GaAs in F-43m, N on As's site at the As core of the perfect 60° dislocation, Burgers vector 1/2⟨110⟩, line along ⟨110⟩, glide plane (111), core structure: glide set, with a 5/7 ring and a single period, one defect per 16.0 Å of line by r²SCAN (remark: this method missed its lab check in Si) -> binding energy to the dislocation in charge state 0 (positive = attractive) 1.12 eV